formula, space group, system, theory, remark, result
HfCuSi2, -, "(100) film, about 7 Å thick, with Ni for the outermost Cu", GGA-PBEsol, -, average distance from each atom to its closest neighbor 2.423 Å; geometric thickness (center to center of the outermost atoms) 5.704 Å; substituent–host NN distance in the slab 2.210 Å
BaSr, P-3m1, "(10-10) surface, 14.7 Å film", r²SCAN, -, electron work function 2.37 eV
Co2CuTi3, No. 123, -, EAM (force field), without LO-TO splitting, highest optical phonon frequency at Γ 270 cm-1
Co3NbTi2, No. 74, "(0 0 1) surface plane, d_slab = 17.6 Å", HSE, -, N(E) within ~0.2 eV of EF 0.362 states/eV per atom
Mg4La2PtCu, Amm2, "(010) surface, 4.3 Å film", HSE, doubtful: it includes the strain energy of another functional's geometry, specific surface energy 0.92 J/m²
HfS4Sn, No. 11, "sheet, N = 2 layers", r²SCAN+D3(BJ), -, cleavage energy 0.32 J/m²
Mg2SiO4 (magnesium orthosilicate), No. 36, "Na-on-Si substitution, 1 out of 6", r²SCAN, -, computed highest occupied to lowest unoccupied eigenvalue gap 0.000 eV
HfTa2Te8Zr, No. 164, "neutral Ta vacancy, 36 atoms per supercell", r²SCAN+rVV10, -, N(E) within ~0.4 eV of EF 0.435 states/eV per atom
CdMgTe3Zn, No. 5, -, GGA-PBEsol, -, volume per atom 31.8 Å³ per atom
Mg2RuGa, P63/mmc, "(10-10) surface, 11.2 Å film", r²SCAN, -, computed band gap 0.00 eV
As2Pd4Sb2Zr3, No. 121, -, HSE, -, a-axis lattice constant 6.283 Å; unit-cell parameter c 11.89 Å; volumetric mass density 7.728 g/cc; average distance from each atom to its closest neighbor 2.647 Å; mean Sb–neighbor distance (4 nearest neighbors) 2.690 Å
Al3CoRu2, No. 164, "Ni-on-Ru substitution, 1 out of 12", GGA-PBEsol, -, N(E) within ~0.4 eV of EF 0.693 states/eV per atom
Ag3As2Cs3, No. 166, -, WC, -, volume per atom 31.4 Å³ per atom
AuIn2Sc3, No. 123, "Sn-on-In substitution, 1 out of 8", HSE, -, N(E) within ~0.4 eV of EF 0.584 states/eV per atom
ordered PtGe0.5Sn0.5, No. 59, -, GGA-PBEsol, -, frequency of the lowest Γ-point optical mode (negative values denote imaginary frequencies) 33.90 cm-1
CdIn2SnAs4, I-42m, "Ga substituting for Sn, 1 in 4", GAM, -, computed highest occupied to lowest unoccupied eigenvalue gap 0.000 eV
ordered InCl0.25I0.75, No. 65, "neutral In vacancy (next to 2 Cl and 4 I), 32-atom host supercell, chemical potentials taken from the elemental phases", vdW-DF-cx, doubtful: the cell's symmetry or starting geometry may have kept it from a lower structure, formation energy 0.81 eV
PtS3TeTi, No. 156, -, vdW-DF3-opt2, -, N(E) within ~0.4 eV of EF 0.494 states/eV per atom
GeHf2, No. 140, "Ga-on-Ge substitution, 1 out of 8", AM05, doubtful: it includes the strain energy of another functional's geometry, energy of substitution 0.68 eV
Ag2BeS4Sn, No. 121, "(1 0 0) surface plane, d_slab = 13.1 Å", mBEEF, -, VBM depth below vacuum 5.67 eV
Sc2Se3, P21/m, "(010) surface, 3.8 Å film", DFT-LDA, -, electron affinity χ 4.57 eV
MnGa12, Im-3, "Co substituting for Mn, 1 in 4", r²SCAN+rVV10, doubtful: it includes the strain energy of another functional's geometry, energy of substitution 0.27 eV
Ir2PdZn4, No. 139, "Ag-on-Pd substitution, 1 out of 4", GGA-PBEsol, -, N(E) within ~0.4 eV of EF 0.280 states/eV per atom
F6MgMnRb2, No. 225, -, r²SCAN+rVV10, -, largest atomic spin magnetic moment 4.434 μB
FeO3Pb, No. 148, -, DFT-LDA, doubtful, formation enthalpy -1.50 eV per atom
Ga2LaRu2, No. 139, "Au-on-Ru substitution, 1 out of 10", HSE, -, N(E) within ~0.4 eV of EF 0.334 states/eV per atom
Ca2CrNbO6, No. 14, "(0 1 0) surface plane, d_slab = 5.5 Å", r²SCAN, not the ground state, VBM depth below vacuum 4.14 eV
Fe4GaZn, No. 12, "(1 0 0) surface plane, d_slab = 10.5 Å", r²SCAN, -, electron work function 3.71 eV
K2NiF4-type C2S, -, "Se-on-O substitution (next to 2 Si), 1 out of 20", PBE0, -, computed width of the largest electronic gap close to EF 5.971 eV; computed highest occupied to lowest unoccupied eigenvalue gap 5.971 eV
Cs3IrO4, I4/mmm, "Pt substituting for Ir, 1 in 4", r²SCAN, -, net spin magnetic moment per cell 9 μB; largest atomic spin magnetic moment 0.971 μB
MoRu4Ni3, Pmm2, "Fe substituting for Ru (next to 4 Mo, 4 Ni and 4 Ru), 1 in 16", GGA-PBEsol, -, N(E) within ~0.4 eV of EF 1.183 states/eV per atom; spin polarisation in the vicinity of the Fermi level 0.38 %; net spin magnetic moment per cell 1.186 μB; largest atomic spin magnetic moment 1.511 μB
Al3CoCuNi, No. 99, "(1 1 0) surface plane, d_slab = 8.1 Å", SOGGA, -, N(E) within ~0.2 eV of EF 0.457 states/eV per atom; spin polarisation in the vicinity of the Fermi level -8.97 %; largest atomic spin magnetic moment 0.262 μB